Sc2AgTiN4 (P-6m2), neutral Ti-on-Ag antisite, 32-atom cell / PW91 / density of states within about 0.4 eV of the Fermi level: 0.163 states/eV per atom
Sn3CGe2 (P3m1), Sb-on-Sn substitution (SbSn) (next to 4 Ge), substituted fraction x = 1/12 / optB88-vdW / density of states within about 0.4 eV of the Fermi level: 0.201 states/eV per atom